Computed values

## Sr2Rh3 intermetallic (Cmce)
r2SCAN results
elastic constant (C44): 32.7 GPa
elastic constant (C55): 41.0 GPa
elastic constant (C66): 24.9 GPa

## YCu4Ga6 (P-6m2)
r2SCAN results
elastic constant (C11): 131 GPa
elastic constant (C12): 100 GPa
elastic constant (C13): 74.7 GPa
elastic constant (C33): 167 GPa
elastic constant (C44): 39.4 GPa

## Sr2RhPt3 intermetallic (R-3m)
r2SCAN results
elastic constant (C11): 218 GPa
elastic constant (C12): 90.6 GPa
elastic constant (C13): 84.4 GPa
elastic constant (C33): 219 GPa
elastic constant (C44): 55.6 GPa
elastic constant (C14): 9.8 GPa

## SrPd2Ge2 (I4/mmm)
r2SCAN results
elastic constant (C11): 143 GPa
elastic constant (C12): 41.1 GPa
elastic constant (C13): 67.2 GPa
elastic constant (C33): 115 GPa
elastic constant (C44): 39.7 GPa
elastic constant (C66): 24.3 GPa